Calculated properties

1. AlF3 in Pm-3m: GGA-PBEsol (remark: without LO-TO splitting) highest phonon wavenumber at q = 0 (without LO–TO splitting) 661 cm-1
2. monoclinic InTaP2O8 in C2/m, no. 12: SevenNet-0 (machine-learned potential) (remark: without LO-TO splitting) highest phonon wavenumber at q = 0 (without LO–TO splitting) 1185 cm-1
3. ordered MgSb<sub>0.5</sub>P<sub>1.5</sub> in #36: PET-OMat-S+D3(BJ) (machine-learned potential) (remark: without LO-TO splitting) highest phonon wavenumber at q = 0 (without LO–TO splitting) 362 cm-1
4. BaAgPO<sub>4</sub> in #82: GGA-PBEsol (remark: without LO-TO splitting) highest phonon wavenumber at q = 0 (without LO–TO splitting) 978 cm-1
5. C<sub>10</sub>H<sub>10</sub>F<sub>6</sub>IN<sub>2</sub>P in #12: r2SCAN+D3(BJ) (remark: without LO-TO splitting) highest phonon wavenumber at q = 0 (without LO–TO splitting) 3241 cm-1
6. lithium nitride in #191, biaxial ε<sub>∥</sub> = -2.4%, (0001) plane: GGA-PBEsol (remark: without LO-TO splitting) highest phonon wavenumber at q = 0 (without LO–TO splitting) 678 cm-1
7. CaMg5Se6 in C2/m: PET-MAD-S 1.6 (machine-learned potential) (remark: without LO-TO splitting) highest phonon wavenumber at q = 0 (without LO–TO splitting) 325 cm-1
8. Nb<sub>2</sub>CrMo in #123: MACE-MPA-0 (machine-learned potential) (remark: without LO-TO splitting) highest phonon wavenumber at q = 0 (without LO–TO splitting) 256 cm-1
9. LuV2 in P6/mmm: MACE-MPA-0 (machine-learned potential) (remark: doubtful: it relaxed to a cell whose proportions differ from the given one's by over 8%; without LO-TO splitting) highest phonon wavenumber at q = 0 (without LO–TO splitting) 118 cm-1
10. WGe<sub>4</sub>C<sub>5</sub> in #160: PET-OMAD-S (machine-learned potential) (remark: without LO-TO splitting) highest phonon wavenumber at q = 0 (without LO–TO splitting) 762 cm-1
11. SrCu<sub>2</sub>GeSe<sub>4</sub> in #154: MACE-MPA-0+D3(BJ) (machine-learned potential) (remark: without LO-TO splitting) highest phonon wavenumber at q = 0 (without LO–TO splitting) 264 cm-1
12. Sc<sub>2</sub>CoAl in #123: MACE-MPA-0 (machine-learned potential) (remark: without LO-TO splitting) highest phonon wavenumber at q = 0 (without LO–TO splitting) 259 cm-1